First-principles data

Formula  Method  Remark  Average Born effective charge of C [e]  Average Born effective charge of H [e]  Average Born effective charge of N [e]  Average Born effective charge of Si [e]
amorphous Si47C30N17H6 at 2.497 g/cm³  r²SCAN+rVV10  a learned potential made the glass  -2.47  -0.41  -2.80  2.63